Computed values

a (010)-oriented Ir5Th2B4 surface [Fmmm] was studied in r²SCAN (remark: on the Th2Ir side of (010), with the saddle 0.55 eV below the gas), where its barrier to splitting gaseous N2 in r2SCAN equals 0.00 eV.